{"formula": "fluorine-terminated rutile SnO₂(110) at 9.3 F nm⁻²", "case": "reaction Sn(Me2amd)* + 3 F* → Sn vacancy + SnF3(Me2amd)(g) (Me2amd = N,N'-dimethylacetamidinate) at a top Sn atom (originally bonded to 5 O and 1 F), 1.29 nm² cell", "xc": "RPBE//r2SCAN+rVV10", "remark": "not checked against measurements; sensitive to the slab's thickness", "ΔE_des of the etch product [eV]": 1.21}
{"formula": "fluorinated m-ZrO₂(-111), F areal density 18.0 × 10¹⁴ cm⁻²", "case": "reaction ZrI3* + F* → Zr vacancy + ZrFI3(g) at a top Zr atom (originally bonded to 6 F; already out on the surface, 6.4 Å from its lattice site), in a rebuilt form of the surface, 1.33 nm² cell", "xc": "r2SCAN+rVV10", "remark": "not checked against measurements; the surface has many rebuilt forms, and lower ones may exist; the surface is metastable, as it has a lower form", "ΔE_des of the etch product [eV]": 2.37}
{"formula": "(110)-oriented NiF₂ surface", "case": "reaction Ni(py)* + 2 F* → Ni vacancy + NiF2(py)(g) (py = pyridine) at a top Ni atom (originally bonded to 5 F), 1.20 nm² cell", "xc": "RPBE//r2SCAN+rVV10", "remark": "not checked against measurements", "ΔE_des of the etch product [eV]": 2.69}
{"formula": "six-coordinate site of α-AlF₃(01-12)", "case": "reaction Al(CH3COO)* + 2 F* → Al vacancy + AlF2(CH3COO)(g) at a top Al atom (originally bonded to 6 F), 1.92 nm² cell", "xc": "HSE06-D3(BJ)//r2SCAN+rVV10", "remark": "not checked against measurements", "ΔE_des of the etch product [eV]": 6.02}
{"formula": "(100)-oriented β-ZrF₄ surface", "case": "reaction Zr(DME)* + 4 F* → Zr vacancy + ZrF4(DME)(g) (DME = 1,2-dimethoxyethane) at a top Zr atom (originally bonded to 6 F), 1.54 nm² cell", "xc": "r2SCAN+rVV10", "remark": "not checked against measurements", "ΔE_des of the etch product [eV]": 3.86}